According to LAK, LiAg (space group No. 141) (r2SCAN lattice parameters and atomic positions) (remark: the lattice has imaginary phonons at 295 K in one or more functionals) has a mean Fermi velocity of 10.5 ×10⁵ m/s. At the r2SCAN on HSE06 geometries level, interstitial Ga in β-Ga2O3 (space group C2/m) (charge +2, spin 1/2, about Cs symmetry, nucleus: O with 3 Ga at 1.85 to 1.98 Å, 2.94 Å from the atom with the most spin, mean of 2 alike) (remark: this charge is never the stable one; in a test radical the isotropic part was over 25% off the all-electron value) shows an isotropic ¹⁷O hyperfine coupling a of -89.0 MHz and an axial ¹⁷O hyperfine coupling b (A∥ = a + 2b) of -13.0 MHz. At the DFT (r2SCAN) level, lithium- and titanium-codoped wurtzite GaN, with 2.08% and 4.17% of cation sites occupied, respectively (fully relaxed, single Ga$_{45}$Ti$_2$LiN$_{48}$ SQS, single domain) (remark: the same calculation in r2SCAN+rVV10 missed its lab check) shows a piezoelectric constant d33 of 2.8 pm/V, a piezoelectric constant d31 of -1.4 pm/V, a piezoelectric constant d15 of -2.8 pm/V and a piezoelectric constant d33,f of a clamped film (along c) of 2.06 pm/V. At the DFT (r2SCAN) level, one impact of a neutral 50 eV Ar atom on bare Cu(111) (incident along the normal, aimed at a point 0.1 Å from the middle of the widest gap between the top atoms, on a line that passes 1.36 Å from Cu at the top and 1.47 Å from Cu at the top, slab at 0 K, at the moment of the greatest force on the projectile) (remark: not checked against measurements; one trajectory, not a mean) shows a potential energy (relative to the slab at rest and the projectile far away) of 18.22 eV. According to DFT (r2SCAN), InGaZnO$_4$ (space group R3m) doped with 1.4×10²¹ cm⁻³ Hf on 11.1% of the In sites (non-SOC calculation, crystal with distinct Ga and Zn layers, ordered array of charge-neutral dopants, local symmetry C$_s$, undoped lattice constants from r2SCAN) (remark: not checked against measurements; another form is close in energy, and other methods may prefer it) has a Fermi level above the conduction band edge (undoped host with as many electrons in rigid bands) of 1.338 eV and a density of states at the Fermi level (undoped host with as many electrons in rigid bands) of 2.1e+21 per eV per cm³. According to LAK on r2SCAN geometries, an O atom (bonded to 2 In and 1 Zn; 2.93 Å from the defect) at interstitial H (charge +1; as a hydroxyl; nearest metals In at 2.5 Å, In at 2.5 Å, Zn at 2.6 Å, In at 2.7 Å and In at 2.7 Å) in a-InGaZnO$_4$ at a low density of 4.75 g/cm³ (remark: such values missed their lab check; a learned potential made the glass) has a quadrupole coupling C_Q of ¹⁷O of 4.24 MHz. According to r2SCAN+rVV10, AlCl3 on an unpassivated rutile SnO2(110) surface (molecularly adsorbed at 0.78 per nm²) (remark: not checked against measurements; partly dissociated, with a bond stretched by over 18%; depends on the slab's thickness) has an adsorption energy (against half a free Al2Cl6 molecule) of -2.75 eV. At the DFT (r2SCAN) level, an O atom (bonded to 3 Zn; to 4 Zn without the defect; 3.25 Å from the defect) at an O vacancy (charge 0; the missing O was bonded to 1 Ga and 2 Zn; nearest metals Ga at 1.5 Å, Zn at 1.7 Å, Zn at 1.7 Å, Zn at 3.4 Å and Zn at 3.4 Å) in non-crystalline In–Ga–Zn oxide with [In]:[Ga]:[Zn] = 1:1:4 (remark: such values missed their lab check; a learned potential made the glass) shows a quadrupole coupling C_Q of ¹⁷O of 4.17 MHz and a field-gradient asymmetry η of 0.67. At the rev-vdW-DF2 level, the band of the Si-H stretch of SiH bonded to three Si (one mode per cell) at the reacting site after the step Si2H6(g) → Si2H5* + H* (at the two atoms of one dimer (bare Si and bare Si)) on clean Si(001)-2×1 (2.4 nm² cell) (remark: not checked against measurements; the product may have lower forms) shows an infrared intensity (per cell, field normal to the surface) of 9.1 km/mol. According to optB88-vdW//rev-vdW-DF2, CHCCC* dissociation into CCC* and CH* on the Al-terminated θ-CuAl$_2$(001) surface (remark: the same calculation in rev-vdW-DF2 missed its lab check; the surface itself rearranges) has an activation barrier from the adsorbed reactant of 1.60 eV. According to transition-state theory on optB88-vdW//r2SCAN+rVV10, the reaction [C6H13S]* + MoCl5 → Cl* + [C6H13S]MoCl4 at a full inhibitor layer of hexanethiol (bound by HexSH → C6H13S* + ½ H2; 5.6 per nm²) on pristine (100) surface of TiN (in-plane cell area 1.78 nm², pressure of the gas 10 Pa) (remark: not checked against measurements; a higher saddle may lie on the way; from a constrained structure, not a true saddle; with estimated vibrations) has a log10 of the reaction probability per collision (400 °C) of -20.5. At the r2SCAN+rVV10 on r2SCAN geometries level, an extra ruthenium atom in fluorosilicate glass (SiOF) with F content of 7% (q = -1 e, Fermi level in mid-gap, arithmetic mean over the global-minimum sites of the cells) (remark: not checked against measurements; the glass is a bond-switching model) shows a solution energy (against bulk Ru) of 6.63 eV and a solution energy (against a free Ru atom) of -0.04 eV. At the DFT (PBEsol) level, Cl interstitial at the 1/2⟨111⟩ edge dislocation in wolfram (space group No. 229) (dislocation with b = 1/2⟨111⟩ lying along ⟨112⟩ in the (110) slip plane, defect–image distance 7.7 Å along the line) shows a distance from Cl to its nearest atom (in the bulk) of 2.15 Å and a Löwdin charge of Cl (in the bulk) of 0.61 e. According to DFT (LDA), an antiparallel bilayer of ZrSe2 in AbC AcB stacking (sites lettered from the bottom, anions in capitals) (remark: not checked against measurements; rough, as the gap is nearly or fully closed) has a calculated band gap of 0.12 eV. At the PBEsol ΔSCF on r2SCAN+rVV10 geometries level, a C atom (in C8H24N4Ta; bonded to 3 H and N; one of 8 alike) of reacted Ta(NMe2)5 (split into C8H24N4Ta (on O) and C2H6N (on Si)) on dried amorphous SiO2, with strained, exposed Si and 1.4 free OH per nm² (coverage 0.69 per nm²) (remark: not checked against measurements; one small patch, and a learned potential made the glass; the surface is metastable, as it has a lower form; other products may be lower) shows a core-level C 1s binding-energy shift (relative to C bonded to 3 H and N in gaseous Ta(NMe2)5) of 0.19 eV. According to DFT (r2SCAN), an O atom (bonded to 2 In and 1 Ga; 2.92 Å from the defect) at an O vacancy holding one H (charge +1; as H on metal; the missing O was bonded to 1 In, 2 Ga and 1 Zn; nearest metals Ga at 1.8 Å, Ga at 2.1 Å, In at 2.2 Å, Zn at 2.4 Å and Zn at 3.6 Å) in non-crystalline In–Ga–Zn oxide with [In]:[Ga]:[Zn] = 1:2:1 (remark: not checked against measurements; a learned potential made the glass; without the cell's charged background, about 0.2 eV higher per unit of positive charge; with the core hole its sign may differ) has an initial-state O 1s binding-energy shift (relative to its element's mean in the defect-free film) of -0.49 eV and an initial-state O 1s binding-energy shift (relative to the same atom without the defect) of 0.10 eV.